Simulation summary

With r²SCAN, we obtain for PtNi2Si4(11-20) (space group R-3m, #166) (film thickness 3.7 Å) a surface energy γ of 1.6 J/m^2.

With LDA, we obtain for CaY2Au3 (space group P4/mmm, #123) a density of states within about 0.4 eV of the Fermi energy of 0.630 states/eV per atom.

In experiments on bulk IrSn2 (Fm-3m), the band gap is 0 eV (a metal, no gap). With GGA-PBEsol, we obtain for IrSn2(311) (space group Fm-3m, #225) (film thickness 3.8 Å) a calculated energy band gap of 0.0 eV.

Calculations on CaCdPH(11-20) (space group P63mc, #186) (film thickness 10.5 Å) with LDA yield an ionization potential (IP) of 4.4 eV.

With TM, we obtain for Ca2Zn3Al (space group P63/mmc, #194) (remark: doubtful: it includes the strain energy of another functional's geometry) an E_f of -0.3 eV per atom.

Calculations on CuZnAs(11-20) (space group P63mc, #186) (film thickness 4.1 Å) with r2SCAN+SOC (remark: doubtful: it includes the strain energy of another functional's geometry) yield a surface energy γ of 0.5 J/m^2.

Calculations on Ir substituting for Ga in FeCo2Ga (space group Fm-3m) (1 in 8) with r²SCAN yield a density of states within about 0.4 eV of the Fermi energy of 0.355 states/eV per atom, an electron spin polarization in an energy window around EF of -3.44 %, a total spin magnetic moment of the cell of 46.02 μ_B and a highest spin magnetic moment among all atomic sites of 3.031 μ_B.

With LDA, we obtain for L12 UAl3(111) (film thickness 9.7 Å) (remark: not the ground state; doubtful: it includes the strain energy of another functional's geometry) a surface energy γ of 1.7 J/m^2.